r²SCAN gives an O atom (of a hydroxyl; neighbours Zn at 2.00 Å (which has 4 O), Zn at 2.03 Å (4 O), Zn at 2.08 Å (6 O); H at 1.002 Å; 1.0 Å from the defect) at interstitial H (charge +1; as a hydroxyl; nearest metals Zn at 2.4 Å, Zn at 2.4 Å, Zn at 2.5 Å, Zn at 2.7 Å and Zn at 2.8 Å) in amorphous In-Ga-Zn-O (In:Ga:Zn = 1:1:4) (remark: such values missed their lab check; a learned potential made the glass) an electric quadrupole coupling constant C_Q of the O-17 nucleus of -4.52 MHz and an electric-field-gradient (EFG) asymmetry η of 0.33.